the reaction CH3OH* → CH3O* + H* on Ir(211) precovered with 1.6 (Cp) per nm², 1.82 nm² cell
functional: optB88-vdW//rev-vdW-DF2
remark: the same calculation in rev-vdW-DF2 missed its lab check on clean surfaces' barriers; any barrier to entering the layer is left out
E_TS − E(gas-phase reactant): -0.31 eV

SiH2Cl2* → SiH2Cl* + Cl* on the Ni-terminated (100) surface of δ-Ni2Si (b < a < c setting) with 5.7 CO/nm² preadsorbed, in-plane cell area 1.05 nm²
functional: optB88-vdW//rev-vdW-DF2
remark: the same calculation in rev-vdW-DF2 missed its lab check on clean surfaces' barriers; the barrier may be too high, as the path starts above the reactants' lowest state; the saddle has no imaginary mode on a rigid slab; the layer rearranges into a higher form than its reference, and a lower one may exist; the barrier may be too low, as DFT didn't follow the whole path
E_TS − E(gas-phase reactant): -0.36 eV
change in apparent activation energy relative to the clean surface, both measured from the gas phase: 0.77 eV

SiH3CH3* → CH3* + SiH3* step on Si-terminated C54 TiSi2(111) at an Cl pre-coverage of 10.3 nm⁻², in-plane cell area 1.36 nm²
functional: RPBE//rev-vdW-DF2
remark: the layer has a lower arrangement that the search missed; the barrier may be too high, as the path starts above the reactants' lowest state; the surface itself rearranges; counts from the reactant's rearranged layer; the top may be too high, as its layer is in a higher form than the reactant's; may include a further rebuilding of the surface
E_TS − E(gas-phase reactant): 4.22 eV

RhCl(PF3)2* → RhCl(PF3)* + PF3* on Rh(211) precovered with 11.2 H atoms/nm², in-plane cell area 1.78 nm²
functional: optB88-vdW//rev-vdW-DF2
remark: the same calculation in rev-vdW-DF2 missed its lab check on clean surfaces' barriers; an earlier saddle may be higher; a reactant or product has no intact minimum
E_TS − E(gas-phase reactant): -3.21 eV

the reaction Mo((CH3)3CN)2Cl2* → Mo((CH3)3CN)Cl2* + (CH3)3CN* on Mo(110) precovered with 3.4 C2H5 per nm², 1.75 nm² cell
functional: r2SCAN+rVV10//rev-vdW-DF2
remark: the same calculation in rev-vdW-DF2 missed its lab check on clean surfaces' barriers
E_TS − E(gas-phase reactant): -3.86 eV
change in apparent activation energy relative to the clean surface, both measured from the gas phase: 1.80 eV

reaction chd* → cyclo[CH2CHCHCHCHCH]* + H* on Ru(0001) precovered with 0.6 cymene per nm², 1.59 nm² cell, chd: 1,3-cyclohexadiene, cymene: p-cymene
functional: r2SCAN+rVV10//rev-vdW-DF2
remark: the same calculation in rev-vdW-DF2 missed its lab check on clean surfaces' barriers; any barrier to entering the layer is left out; the top lies below the separated reactants or products
E_TS − E(gas-phase reactant): -2.57 eV

N(CH3)2 elimination from Al(N(CH3)2)3* to Al(N(CH3)2)2* + N(CH3)2* on Al-terminated RuAl(100) with an Cl precoverage of 5.0 per nm², in-plane cell area 1.61 nm²
functional: optB88-vdW//rev-vdW-DF2
remark: the same calculation in rev-vdW-DF2 missed its lab check on clean surfaces' barriers; the layer rearranges into a higher form than its reference, and a lower one may exist; any barrier to entering the layer is left out
E_TS − E(gas-phase reactant): -2.13 eV

SiBr4* → SiBr3* + Br* on the Si-terminated Mo5Si3(110) surface
functional: RPBE//rev-vdW-DF2
E_TS − E(gas-phase reactant): 0.77 eV

elementary step Co(CO)4* → Co(CO)3* + CO* on the Co/Si termination of CoSi(100) in the presence of 13.7 preadsorbed Si atoms/nm², in-plane cell area 1.17 nm²
functional: RPBE//rev-vdW-DF2
remark: the saddle has no imaginary mode on a rigid slab; the surface itself rearranges
E_TS − E(gas-phase reactant): -0.57 eV

the reaction Cu(acac)2* → Cu(acac)* + acac* on Al-terminated θ-CuAl2(001) precovered with 1.6 CH3CH(CH2)CH3 per nm², 1.83 nm² cell, acac: acetylacetonate
functional: optB88-vdW//rev-vdW-DF2
remark: the same calculation in rev-vdW-DF2 missed its lab check on clean surfaces' barriers; the surface itself rearranges; counts from the reactant's rearranged layer
E_TS − E(gas-phase reactant): -5.36 eV

decomposition of SiH3CH3* to CH3* + SiH3* on t-WSi2(112) with Si termination and a precoverage of 16.9 F/nm², in-plane cell area 1.24 nm²
functional: rev-vdW-DF2
remark: this method missed its lab check on clean surfaces' barriers; the layer has a lower arrangement that the search missed; the barrier may be too high, as the path starts above the reactants' lowest state; the surface itself rearranges; counts from the reactant's rearranged layer; the top may be too high, as its layer is in a higher form than the reactant's; may include a further rebuilding of the surface; only an estimate, as no saddle converged
E_TS − E(gas-phase reactant): 5.45 eV

reaction RuCl2(CO)3* → RuCl2(CO)2* + CO* on Ru/Si-terminated CsCl-type RuSi(110) precovered with 16.5 Ru per nm², in-plane cell area 0.97 nm²
functional: r2SCAN+rVV10//rev-vdW-DF2
remark: the same calculation in rev-vdW-DF2 missed its lab check on clean surfaces' barriers; the surface itself rearranges; the program warned about an electronic state
E_TS − E(gas-phase reactant): -6.46 eV
change in apparent activation energy relative to the clean surface, both measured from the gas phase: -3.57 eV

reaction SiHCl3* → SiCl3* + H* on Si-terminated PtSi(011) (axes b < a < c) precovered with 3.8 CH2CHCH2 per nm², in-plane cell area 1.58 nm²
functional: RPBE//rev-vdW-DF2
remark: the barrier may be too high, as the path starts above the reactants' lowest state
E_TS − E(gas-phase reactant): 1.63 eV

reaction Si2Cl6* → SiCl2SiCl3* + Cl* on Si-terminated IrSi(011) (axes b < a < c) precovered with 2.5 CH2CHCH2 per nm², in-plane cell area 1.57 nm²
functional: RPBE//rev-vdW-DF2
remark: the barrier may be too high, as the path starts above the reactants' lowest state
E_TS − E(gas-phase reactant): 2.22 eV
change in apparent activation energy relative to the clean surface, both measured from the gas phase: 0.71 eV